First-principles data

* MoSi$_2$ (space group I4/mmm), freestanding nanowire (growth direction [001], diameter 1.02 nm), longitudinal transport at 300 K, one 48-atom Mo$_{16}$Si$_{32}$ unit per period: PBEsol + non-self-consistent spin-orbit coupling on rescaled r2SCAN geometries (remark: not checked against measurements; the k-mesh may miscount a channel) ballistic conductance G$_b$ 5.05 G₀, ballistic conductance normalised to cross-sectional area 0.479 ×10¹⁵ S/m², specific ballistic conductance (G/A) divided by its bulk value 3.42, σ/σ$_{bulk}$ (same constant τ) 2.10
* PtSi (space group Pnma), free-standing 0.57 nm diameter [010] nanowire, 6 atoms per repeat, as Pt3Si3, 300 K, current along the wire: RPBE on rescaled r2SCAN geometries (remark: not checked against measurements; run without spin, though it may be magnetic) ballistic conductance G$_b$ 2.98 G₀, ballistic conductance normalised to cross-sectional area 0.900 ×10¹⁵ S/m², specific ballistic conductance (G/A) divided by its bulk value 2.12, σ/σ$_{bulk}$ (same constant τ) 1.64
* Ta (space group Im-3m), free-standing 1.24 nm diameter [111] nanowire, 19 atoms per repeat, 300 K, current along the wire: PBEsol on rescaled r2SCAN geometries (remark: not checked against measurements; functionals differ widely on its moments) ballistic conductance G$_b$ 13.6 G₀, ballistic conductance normalised to cross-sectional area 0.894 ×10¹⁵ S/m², specific ballistic conductance (G/A) divided by its bulk value 0.497, σ/σ$_{bulk}$ (same constant τ) 0.268
* Nb (space group Im-3m), free-standing 1.73 nm diameter [111] nanowire, 37 atoms per repeat, 300 K, current along the wire: DFT (r2SCAN) (remark: not checked against measurements; magnetic here, unlike the bulk, perhaps spuriously; functionals differ widely on its moments; its moments gain little, and may vanish with more k-points; another spin state competes; the k-mesh may miscount a channel) ballistic conductance G$_b$ 25.0 G₀, ballistic conductance normalised to cross-sectional area 0.823 ×10¹⁵ S/m², specific ballistic conductance (G/A) divided by its bulk value 0.445, σ/σ$_{bulk}$ (same constant τ) 0.242, max(G$_{up}$, G$_{down}$)/G$_{total}$ in the ballistic limit 50 %
* RhSi (space group P213), free-standing 1.15 nm diameter [100] nanowire, 38 atoms per repeat, as Rh19Si19, 300 K, current along the wire: PBEsol + non-self-consistent spin-orbit coupling on rescaled r2SCAN geometries (remark: not checked against measurements) ballistic conductance G$_b$ 3.71 G₀, ballistic conductance normalised to cross-sectional area 0.277 ×10¹⁵ S/m², specific ballistic conductance (G/A) divided by its bulk value 2.90, σ/σ$_{bulk}$ (same constant τ) 1.82
* CuAl$_2$ (space group I4/mcm), freestanding nanowire (growth direction [001], diameter 0.83 nm), longitudinal transport at 300 K, one 18-atom Al$_{12}$Cu$_6$ unit per period: DFT (r2SCAN) (remark: not checked against measurements) ballistic conductance G$_b$ 3.40 G₀, ballistic conductance normalised to cross-sectional area 0.489 ×10¹⁵ S/m², specific ballistic conductance (G/A) divided by its bulk value 0.438, σ/σ$_{bulk}$ (same constant τ) 0.239
* TaAs (space group I4$_1$md), freestanding nanowire (growth direction [100], diameter 0.62 nm), longitudinal transport at 300 K, one 6-atom Ta$_3$As$_3$ unit per period: PBEsol + non-self-consistent spin-orbit coupling on rescaled r2SCAN geometries (remark: not checked against measurements) ballistic conductance G$_b$ 4.72 G₀, ballistic conductance normalised to cross-sectional area 1.22 ×10¹⁵ S/m², specific ballistic conductance (G/A) divided by its bulk value 37.0, σ/σ$_{bulk}$ (same constant τ) 48.0
* WSi$_2$ (space group I4/mmm), freestanding nanowire (growth direction [110], diameter 1.65 nm), longitudinal transport at 300 K, one 72-atom W$_{24}$Si$_{48}$ unit per period: PBEsol on rescaled r2SCAN geometries (remark: not checked against measurements; functionals differ widely on its moments; its moments gain little, and may vanish with more k-points; the k-mesh may miscount a channel) ballistic conductance G with a rigid -0.2 eV shift of the Fermi level 7.53 G₀, ballistic conductance G with a rigid -0.1 eV shift of the Fermi level 5.06 G₀, ballistic conductance G with a rigid +0.1 eV shift of the Fermi level 5.66 G₀, ballistic conductance G with a rigid +0.2 eV shift of the Fermi level 6.56 G₀
* NbP (space group I4$_1$md), freestanding nanowire (growth direction [110], diameter 0.93 nm), longitudinal transport at 300 K, one 20-atom Nb$_{10}$P$_{10}$ unit per period: PBEsol + non-self-consistent spin-orbit coupling on rescaled r2SCAN geometries (remark: not checked against measurements; partly reconstructed from the ideal cut; functionals differ widely on its moments; the k-mesh may miscount a channel) ballistic conductance G$_b$ 4.47 G₀, ballistic conductance normalised to cross-sectional area 0.519 ×10¹⁵ S/m², specific ballistic conductance (G/A) divided by its bulk value 8.04, σ/σ$_{bulk}$ (same constant τ) 4.16
* CoSi (space group P2$_1$3), freestanding nanowire (growth direction [100], diameter 1.21 nm), longitudinal transport at 300 K, one 48-atom Co$_{24}$Si$_{24}$ unit per period: RPBE on rescaled r2SCAN geometries (remark: not checked against measurements; functionals differ widely on its moments; the k-mesh may miscount a channel) ballistic conductance G$_b$ 2.65 G₀, ballistic conductance normalised to cross-sectional area 0.172 ×10¹⁵ S/m², specific ballistic conductance (G/A) divided by its bulk value 2.29, σ/σ$_{bulk}$ (same constant τ) 1.64, ratio of majority-spin to total ballistic conductance 48 %
* TaP (space group I4$_1$md), freestanding nanowire (growth direction [100], diameter 0.78 nm), longitudinal transport at 300 K, one 10-atom Ta$_5$P$_5$ unit per period: PBEsol on rescaled r2SCAN geometries (remark: not checked against measurements; very sensitive to the Fermi level) ballistic conductance G$_b$ 2.43 G₀, ballistic conductance normalised to cross-sectional area 0.403 ×10¹⁵ S/m², specific ballistic conductance (G/A) divided by its bulk value 7.90, σ/σ$_{bulk}$ (same constant τ) 7.34
* Al (space group Fm$\bar{3}$m), freestanding nanowire (growth direction [110], diameter 0.76 nm), longitudinal transport at 300 K, 8 atoms per period: PBEsol on rescaled r2SCAN geometries (remark: not checked against measurements) ballistic conductance G$_b$ 11.6 G₀, ballistic conductance normalised to cross-sectional area 1.96 ×10¹⁵ S/m², specific ballistic conductance (G/A) divided by its bulk value 1.35, σ/σ$_{bulk}$ (same constant τ) 1.00
* ZrN (space group Fm$\bar{3}$m), freestanding nanowire (growth direction [100], diameter 0.63 nm), longitudinal transport at 300 K, one 12-atom Zr$_6$N$_6$ unit per period: RPBE on rescaled r2SCAN geometries (remark: not checked against measurements) ballistic conductance G$_b$ 3.99 G₀, ballistic conductance normalised to cross-sectional area 0.969 ×10¹⁵ S/m², specific ballistic conductance (G/A) divided by its bulk value 0.940, σ/σ$_{bulk}$ (same constant τ) 0.722
* TiSi (space group Pnma), free-standing 0.42 nm diameter [100] nanowire, 6 atoms per repeat, as Ti3Si3, 300 K, current along the wire: RPBE on rescaled r2SCAN geometries (remark: not checked against measurements; partly reconstructed from the ideal cut; gapped, so only thermal carriers conduct and the value is very unsure) ballistic conductance G$_b$ 0.0068 G₀, ballistic conductance normalised to cross-sectional area 0.0038 ×10¹⁵ S/m², specific ballistic conductance (G/A) divided by its bulk value 0.0156, σ/σ$_{bulk}$ (same constant τ) 0.0058
* NiAl (space group Pm$\bar{3}$m), freestanding nanowire (growth direction [111], diameter 0.65 nm), longitudinal transport at 300 K, one 14-atom Al$_7$Ni$_7$ unit per period: RPBE on rescaled r2SCAN geometries (remark: not checked against measurements) ballistic conductance G with a rigid -0.2 eV shift of the Fermi level 4.99 G₀, ballistic conductance G with a rigid -0.1 eV shift of the Fermi level 4.98 G₀, ballistic conductance G with a rigid +0.1 eV shift of the Fermi level 5.91 G₀, ballistic conductance G with a rigid +0.2 eV shift of the Fermi level 7.57 G₀
* Pt (space group Fm-3m), free-standing 1.25 nm diameter [100] nanowire, 32 atoms per repeat, 300 K, current along the wire: r2SCAN on rescaled PBEsol geometries (remark: not checked against measurements) ballistic conductance G with a rigid -0.2 eV shift of the Fermi level 15.1 G₀, ballistic conductance G with a rigid -0.1 eV shift of the Fermi level 15.5 G₀, ballistic conductance G with a rigid +0.1 eV shift of the Fermi level 18.6 G₀, ballistic conductance G with a rigid +0.2 eV shift of the Fermi level 15.7 G₀